Computed values

1. SnGeO₂ (P4/nmm), neutral missing Ge atom, 32-atom supercell, referenced to the pure elements: LDA (remark: doubtful: it includes the strain energy of another functional's geometry) E_form 1.32 eV
2. Mo2S3Te (P21/m), sheet, 1 layer: vdW-DF-cx calculated lowest direct band-gap energy E_dir 1.508 eV
3. (112̄0)-oriented L11 NiCu surface, slab thickness = 4.9 Å: PBE (remark: doubtful) density of states within about 0.2 eV of the Fermi energy 1.351 states/eV per atom
4. ScCuP2 (P4/nmm), (100) surface, 5.4 Å film: PBE γ_surf 1.40 J/m^2
5. Cd₃SSe₂ (P3m1), neutral missing Cd atom (site 3 of 6), cell size N_atoms = 36: r2SCAN+rVV10 (remark: doubtful: the moment doesn't fit the electron count, so bands are partly filled on this k-mesh) total magnetic moment per cell 1.467 μB, maximum spin magnetic moment on a single atom 0.181 μB
6. diamond (C), substitutional B dopant, 1/54 substitution: r²SCAN length of lattice vector a 3.570 Å, ⟨d_NN⟩ (dopant site, 4-fold coordination) 1.582 Å, relative change in volume per atom 0.577 %
7. WMoTe₄ (Pmma): rev-vdW-DF2 length of lattice vector a 14.09 Å, cell length b 3.536 Å, unit-cell edge length c 6.125 Å
8. (001)-oriented Mo surface, slab thickness = 9.4 Å: WC work function 3.93 eV [experiment: work function = 4.5 eV (single crystal, (001) face, thermionic emission)]